{"formula": "monoclinic LaCN2F(110) slab", "sg": "P2_1/m", "case": "12.6 Å thick layer", "xc": "HISS", "EA [eV]": 1.71}
{"formula": "monoclinic Y3LaS6(010) slab", "sg": "P2_1/m", "case": "6.0 Å thick layer", "xc": "HSE06 hybrid DFT", "EA [eV]": 3.41}